compound & symmetry & case & functional & upper cut-off frequency enclosing 50% of the integrated spectral thermal conductivity κ(ω) for 100 nm grains [1/cm] & upper cut-off frequency enclosing 90% of the integrated spectral thermal conductivity κ(ω) for 100 nm grains [1/cm] \\
\hline
AcHS & P63/mmc & at 300 K & DFT (r2SCAN) & 79 & 145 \\